optB88-vdW//r2SCAN+rVV10 predicts that Ge2H6 adsorbed on dried amorphous SiO2, with strained, exposed Si and 1.4 free OH per nm² (1.45 nm² cell) (remark: not checked against measurements; one patch of a glass that a learned potential made; the slab has a lower form) has a ΔE_ads for the molecularly adsorbed state (negative = stable) of -0.68 eV.
ωB97M-V//r2SCAN+rVV10 predicts that tetrakis(dimethylamido)hafnium adsorbed on a full inhibitor layer of butanoic acid (bound by nPrCOOH + NH2* → C4H7O2* + NH3; 4.3 per nm²), less one molecule per cell, on amorphous Si3N4 with 4.3 NH2 and 4.3 NH per nm² (1.16 nm² cell) (remark: not checked against measurements; one patch of a glass that a learned potential made; the slab has a lower form) has a ΔE_ads for the molecularly adsorbed state (negative = stable) of -0.83 eV.
optB88-vdW//r2SCAN+rVV10 gives (cyclopentadienyl)tris(dimethylamido)hafnium adsorbed on a full inhibitor layer of isopropanol (bound by iPrOH → C3H7O* + ½ H2; 3.8 per nm²), less one molecule per cell, on clean (0001) surface of ruthenium (cell footprint 1.57 nm²) (remark: not checked against measurements) a ΔE_ads for the molecularly adsorbed state (negative = stable) of -1.19 eV.
optB88-vdW//r2SCAN+rVV10 predicts that HfCl4 adsorbed on a full inhibitor layer of ethanol (bound by EtOH → C2H5O* + ½ H2; 6.7 per nm²) on bare W(110) (1.48 nm² cell) (remark: not checked against measurements) has a ΔE_ads for the molecularly adsorbed state (negative = stable) of -0.55 eV.
r2SCAN+rVV10 predicts that MoO2Br2 adsorbed on a full inhibitor layer of (dimethylamino)trimethylsilane (bound by SiMe3(NMe2) → SiC5H14N* + ½ H2; 2.0 per nm²), less one molecule per cell, on clean (110) surface of molybdenum (cell footprint 1.54 nm²) (remark: not checked against measurements) has a ΔE_ads for the molecularly adsorbed state (negative = stable) of -5.87 eV.
rev-vdW-DF2//r2SCAN+rVV10 gives MoO2Cl2 adsorbed on a full inhibitor layer of 1,2,4-triazole (bound by triazole + OH* → C2H2N3* + H2O; 2.7 per nm²), less one molecule per cell, on amorphous Al2O3 with 7.2 OH per nm² (1.11 nm² cell) (remark: not checked against measurements; one patch of a glass that a learned potential made; the slab has a lower form) a ΔE_ads for the molecularly adsorbed state (negative = stable) of -1.25 eV.
r2SCAN+rVV10 predicts that tricarbonyl(trimethylenemethane)ruthenium adsorbed on a full inhibitor layer of acetylacetone (enol) (bound by Hacac → C5H7O2* + ½ H2; 3.4 per nm²), less one molecule per cell, on pristine TiN(100) (cell footprint 1.78 nm²) (remark: not checked against measurements; its electronic state is in doubt) has a ΔE_ads for the molecularly adsorbed state (negative = stable) of -0.39 eV.
ωB97M-V//r2SCAN+rVV10 gives tetrakis(dimethylamido)hafnium adsorbed on a full inhibitor layer of (diethylamino)trimethylsilane (bound by SiMe3(NEt2) + H* → SiC3H9* + C4H11N; 2.5 per nm²), less one molecule per cell, on amorphous HfO2 with 6.7 OH per 100 Å² of surface (cell footprint 1.19 nm²) (remark: not checked against measurements; one patch of a glass that a learned potential made) a ΔE_ads for the molecularly adsorbed state (negative = stable) of -1.15 eV.